Task: estimate the a mean-field microkinetic model on r2SCAN+rVV10//rev-vdW-DF2 (worse than guessing on published processes) result for thermal ALD of Ru on Ru(10-15) using Ru(tmm)(CO)3 and H2 (doses: 10 Pa for 2 s then 100 Pa for 10 s, with 5 s purges, tmm: trimethylenemethane) (remark: this model missed its lab check; every site acts as a step edge in the model; the precursor already loosens a ligand as it lands; the model has no sink for the precursor's carbon, so any that stays limits growth; no growth of Ru; that may be false, as this functional puts deposition too far uphill).
Answer: net growth per cycle (GPC) of Ru at 200 °C 0.017 atoms/nm²